Computed values

Q: What does r2SCAN+U give for Ra2CrWO6 (space group I4/mmm)?
A: The computed band gap E<sub>g</sub> is 1.4 eV.

Q: What does r2SCAN+D4 give for GaTeCl (space group P3m1)?
A: The magnetic moment is 0.0 μ_B/atom.